formula, space group, method, calculated energy gap [eV]
tetragonal Ni2AgCuIn8, "P422, No. 89", r²SCAN+rVV10, 0.00